Simulation summary

Task: estimate the HSE06 hybrid DFT result for a P substitutional on Si (P_Si) in N-wollastonite (YSiO2N) (C2/c) (site 8f at 0.08 0.17 0.63) (remark: By its imaginary polar vibration the perfect crystal would distort at 0 K, and these numbers are for the undistorted form).
Answer: ε(+/-) − E_v 4.44 eV and E_c − ε(+/-) 1.33 eV

Task: estimate the r2SCAN meta-GGA result for a self-trapped electron in Al2CS (P-4m2) (remark: no self-trapped carrier was found).
Answer: energy gain upon self-trapping 0.00 eV

Task: estimate the r2SCAN meta-GGA result for the (001) surface of MoSi2-type Zr2Pd (I4/mmm) (ending in Pd over Zr and, on the other side, ending in Zr over Zr).
Answer: surface energy averaged over both terminations 1.76 J m⁻² and directionally averaged mean tensile surface stress f 1.1 N/m

Q: What does r2SCAN meta-GGA give for the (111) face of Zn2Ge3O8 (C2/m) (terminated by O over GeO)?
A: The calculated surface band gap is 2.76 eV.

Task: estimate the HSE06 hybrid DFT result for the C–Zn complex (C_N–Zn_Al) in wurtzite aluminum nitride (P6_3mc) (remark: C_N–Zn_Al(+4) can rearrange into a lower defect; C_N–Zn_Al(+4) may not be converged; C_N–Zn_Al(+3) has rearranged away from the named sites).
Answer: ε(4+/3+) − E_v 0.85 eV and E_c − ε(4+/3+) 4.75 eV

Q: What does r2SCAN meta-GGA give for CuV2O6 (P-1)?
A: The saturation magnetization is 0.11 T.

Q: What does r2SCAN+rVV10 give for a neutral S vacancy in Ba5In4Te4S7 (Imm2) (site 2b at 0 0.5 0.18, S-rich)?
A: The defect formation enthalpy ΔH_f is 1.91 eV.

Task: estimate the r2SCAN with HSE06 band edges result for an O substitutional on F (O_F) in Li2HfF6 (lithium hexafluorohafnate) (P-31m).
Answer: unpaired-electron count n_unp at a net charge of +2 1, unpaired-electron count n_unp at a net charge of +1 2, unpaired-electron count n_unp at a net charge of 0 1 and unpaired-electron count n_unp at a net charge of -1 0.00

Q: What does r2SCAN meta-GGA give for the (010) face of CuCr2O6 (P-1) (terminated by half a plane of Cu over O)?
A: The perpendicular relaxation of the outermost copper atoms away from the slab's central plane is -0.77 Å.

Q: What does r2SCAN meta-GGA give for the Ge–Hf complex (Ge_Y–Hf_Y) in C-type yttrium oxide?
A: The metastable ε(2+/+) − E_v is 2.93 eV and the metastable ε(+/0) − E_v is 2.22 eV.

Q: What does r2SCAN+U give for the (010) face of NiMoO4 (nickel molybdate) (Cmcm) (terminated by 2 O over Mo)?
A: The local magnetic moment of the topmost Ni atoms is 1.68 μB.

Task: estimate the r2SCAN meta-GGA result for the (001) face of Rh2TeO6 (P4_2/mnm) (terminated by half a plane of TeO2 over RhO2).
Answer: perpendicular relaxation of the outermost tellurium atoms away from the slab's central plane -0.04 Å and perpendicular relaxation of the outermost oxygen atoms away from the slab's central plane -0.12 Å